Computed values

PdNi$_{4}$, (110)-oriented slab, t$_{film}$ ≈ 9 Å, surface ∥ parent {100}_cubic, outermost Pd → Pt | GGA-PBEsol | average nearest-neighbor distance ⟨d$_{NN}$⟩: 2.414 Å | thickness d from the bottommost to the topmost atom: 7.508 Å | substituent–host nearest-neighbor distance in the film: 2.616 Å
Ir$_{2}$AuZn$_{3}$ in Cmmm | GGA-PBEsol | density of states within about 0.4 eV of the Fermi energy: 0.237 states/eV per atom
SrRhPdP$_{2}$ in I$\bar{4}$m2, Li$_{Pd}$, 1 out of 5 | HSE (remark: doubtful: it includes the strain energy of another functional's geometry) | energy of substitution: -0.1 eV
CdPbAsSb in I212121 | PET-MAD-S 1.6 (machine-learned potential) | Voigt–Reuss–Hill shear modulus: 15.76 GPa | E$_{VRH}$: 42.06 GPa | ω$_{max}$(Γ) of the simulation cell: 186.6 cm-1 | VRH Poisson's ratio: 0.334 | polycrystalline P-wave velocity: 3.125 km s⁻¹ | aggregate shear-wave velocity V$_{S}$: 1.559 km s⁻¹
Ga8P5As3 in R3m, neutral P vacancy (site 4 of 5), 48-atom cell | r²SCAN | mean radial displacement of the defect's first coordination shell (positive outward): -0.145 Å | displacement d$_{max}$ of the most displaced host atom: 0.452 Å
lutetium sesquitelluride (Lu$_{2}$Te$_{3}$) in Fddd, (001)-oriented surface, 12.6 Å thick film | GGA-PBEsol | VBM depth below vacuum: 4.9 eV
In$_{4}$BSb$_{5}$ in Cm | HSE | density of states within about 0.4 eV of the Fermi energy: 0.029 states/eV per atom
(11$\bar{2}$0)-oriented TaMo$_{2}$CN$_{2}$ surface in P$\bar{6}$m2, 4.3 Å thick film | SevenNet-0 (machine-learned potential) | specific surface energy: 2.0 J/m²